Computed values

When an O dangling bond (backed by one Si) near the interface of SiO2 on the polar faces of 4H-SiC (3.3 Å into the amorphous SiO2 from interface 1, the Si face, (0001), of 4H-SiC against SiO2, total charge +1, reaction: O-H + H in a bond of the channel → bare O + H2) is calculated with hybrid DFT (HSE06) (remark: one path at one site in one model; the bonds that change differ from those named; an end point may not be fully relaxed; the path dips below its start; not checked against measurements), the IS energy w.r.t. neutral DB + H₂(g) + h⁺ at E_VBM(4H-SiC) is -3.31 eV.